First-principles data

Br10 Rb1 S2 Ta2 Tl3 [Pmm2] by DFT-HSE06 (remark: doubtful: it includes the strain energy of another functional's geometry) => mixing enthalpy with respect to I4mm Tl<sub>2</sub>TaSBr<sub>5</sub> and I4mm Rb<sub>2</sub>TaSBr<sub>5</sub> -0.052 meV per atom